According to PBEsol, Sc2Ru3Pt (R-3m) has a mean density of states in a window of roughly ±0.2 eV centred on EF of 0.730 states/eV per atom, a Hill-averaged shear modulus GH of 79.76 GPa, a Hill Young's modulus EH of 212.1 GPa, an elastic tensor component C11 of 320.5 GPa, an elastic tensor component C12 of 191.7 GPa and an elastic tensor component C13 of 124.9 GPa.

According to r²SCAN+SOC, ZnGePAs (R3m) has a mean density of states in a window of roughly ±0.2 eV centred on EF of 0.043 states/eV per atom.

According to r²SCAN+SOC, Sn3PbSi (R3m) has a mean density of states in a window of roughly ±0.2 eV centred on EF of 0.094 states/eV per atom.

According to HSE06, Sc2N (R-3m) has a mean density of states in a window of roughly ±0.2 eV centred on EF of 0.569 states/eV per atom, an average vF of 3.622 10⁵ m/s, a Hill-averaged shear modulus GH of 60.04 GPa, a Hill Young's modulus EH of 152.1 GPa, an elastic tensor component C11 of 261.8 GPa and an elastic tensor component C12 of 69.26 GPa.

According to BEEF-vdW, Mg4Sc4ZnCu (Cmmm) has a mean density of states in a window of roughly ±0.2 eV centred on EF of 1.108 states/eV per atom.

At the vdW-DF2 level, InAl2P2Sb (P3m1) (+2.4% biaxial strain in the (0001) plane) shows a mean density of states in a window of roughly ±0.2 eV centred on EF of 0.085 states/eV per atom, a strain energy of 9.542 meV per atom and an average in-plane stress (σxx + σyy)/2 (tensile > 0) of 2.313 GPa.

According to rev-vdW-DF2, Ti3S2Se2Te2 (P3m1) has a mean density of states in a window of roughly ±0.2 eV centred on EF of 0.396 states/eV per atom.

According to r²SCAN+rVV10, HfNi (Cmcm) (lattice fixed to that of HfPd) has a mean density of states in a window of roughly ±0.2 eV centred on EF of 0.649 states/eV per atom and an average vF of 3.173 10⁵ m/s.

According to rev-vdW-DF2, α-zirconium (applied [11-20]–[0001] shear of +1.5%) has a mean density of states in a window of roughly ±0.2 eV centred on EF of 1.116 states/eV per atom, an average vF of 2.880 10⁵ m/s, a strain energy of 0.345 meV per atom and a tangential stress of 0.322 GPa.

At the LDA level, CrMn2Ni (Fm-3m) (remark: doubtful) shows a mean density of states in a window of roughly ±0.2 eV centred on EF of 1.348 states/eV per atom, an average vF of 1.844 10⁵ m/s, a spin polarization ratio near the Fermi energy of -47.01 %, a Hill-averaged shear modulus GH of 62.16 GPa, a Hill Young's modulus EH of 168.3 GPa and an elastic tensor component C11 of 221.1 GPa.

At the WC level, Zr3TaC2N2 (R-3m) (ε_biax = +3% in the (0001) plane) shows a mean density of states in a window of roughly ±0.2 eV centred on EF of 0.318 states/eV per atom.

At the vdW-DF3-opt2 level, ZrAg5 (Cmmm) (lattice fixed to that of ZrPd5) shows a mean density of states in a window of roughly ±0.2 eV centred on EF of 0.695 states/eV per atom.

According to LDA, ordered Sn0.5Ge0.5 (C2/m) (P = 2 GPa) has a mean density of states in a window of roughly ±0.2 eV centred on EF of 0.011 states/eV per atom.

According to HISS, Sc3Pd2Zn (P4/mmm) has a mean density of states in a window of roughly ±0.2 eV centred on EF of 0.401 states/eV per atom, a Hill-averaged shear modulus GH of 47.12 GPa, a Hill Young's modulus EH of 122.4 GPa, an elastic tensor component C11 of 161.0 GPa, an elastic tensor component C12 of 82.65 GPa and an elastic tensor component C13 of 66.68 GPa.

At the HSE06 level, CuAl (Cmme) (lattice fixed to that of AgAl) (remark: doubtful) shows a mean density of states in a window of roughly ±0.2 eV centred on EF of 0.275 states/eV per atom.

At the SCAN+rVV10 level, BaAg2InSn (I-4m2) shows a mean density of states in a window of roughly ±0.2 eV centred on EF of 0.477 states/eV per atom.

According to revTPSS, MoMnFeAl (P4mm) has a mean density of states in a window of roughly ±0.2 eV centred on EF of 0.436 states/eV per atom and an average vF of 2.533 10⁵ m/s.

According to HISS, CuZn2Al6 (P-62m) has a mean density of states in a window of roughly ±0.2 eV centred on EF of 0.229 states/eV per atom.

At the optB86b-vdW level, Ta3HfW2 (P4/mmm) shows a mean density of states in a window of roughly ±0.2 eV centred on EF of 1.029 states/eV per atom.

At the vdW-DF2 level, Ti2N2Se (P-3m1) shows a mean density of states in a window of roughly ±0.2 eV centred on EF of 0.202 states/eV per atom.

According to r²SCAN-L, NbCo2Ni (P4/mmm) has a mean density of states in a window of roughly ±0.2 eV centred on EF of 0.419 states/eV per atom, an average vF of 2.986 10⁵ m/s, a spin polarization ratio near the Fermi energy of -79.29 % and a largest local spin magnetic moment μ_spin of 0.536 Bohr magnetons.

According to LDA, dihafnium nitride (P-3m1) has a mean density of states in a window of roughly ±0.2 eV centred on EF of 0.834 states/eV per atom and an average vF of 3.009 10⁵ m/s.

According to PBEsol+SOC, TiCu3 (Fm-3m) has a mean density of states in a window of roughly ±0.2 eV centred on EF of 0.767 states/eV per atom.

According to PBEsol, copper indium diselenide (R3m) (lattice fixed to that of CuInS2) has a mean density of states in a window of roughly ±0.2 eV centred on EF of 0.067 states/eV per atom.

At the r2SCAN level, MnFeSn2 (Fm-3m) shows a mean density of states in a window of roughly ±0.2 eV centred on EF of 0.772 states/eV per atom, an average vF of 5.049 10⁵ m/s, a spin polarization ratio near the Fermi energy of -54.97 % and a largest local spin magnetic moment μ_spin of 4.036 Bohr magnetons.

According to LDA, Ti6PtAu (Pm-3) has a mean density of states in a window of roughly ±0.2 eV centred on EF of 1.178 states/eV per atom.

According to PBEsol, TiVGe (I4/mmm) has a mean density of states in a window of roughly ±0.2 eV centred on EF of 0.565 states/eV per atom.

At the PBEsol level, HfIr2 (Cmmm) shows a mean density of states in a window of roughly ±0.2 eV centred on EF of 0.596 states/eV per atom, a Hill-averaged shear modulus GH of 133.5 GPa, a Hill Young's modulus EH of 343.8 GPa, a VRH Poisson's ratio of 0.288, a vL (polycrystal) of 4.753 km s⁻¹ and a vt (polycrystal) of 2.595 km s⁻¹.

At the optB88-vdW level, LaZnSi (Imma) shows a mean density of states in a window of roughly ±0.2 eV centred on EF of 0.534 states/eV per atom.

According to PBEsol, TiWAl (Cmcm) has a mean density of states in a window of roughly ±0.2 eV centred on EF of 0.702 states/eV per atom, a Hill-averaged shear modulus GH of 73.83 GPa, a Hill Young's modulus EH of 194.1 GPa, a directionally averaged bare plasma frequency of 4.190 eV, a ρ0λ averaged over transport directions of 11.97 10⁻¹⁶ Ω m² and a VRH Poisson's ratio of 0.315.

According to WC, AgAuIn2 (P4/mmm) (P = 10 GPa) has a mean density of states in a window of roughly ±0.2 eV centred on EF of 0.269 states/eV per atom.

According to MS-B86bl, Ag4Au4Ge (I4/mmm) (remark: doubtful) has a mean density of states in a window of roughly ±0.2 eV centred on EF of 0.256 states/eV per atom.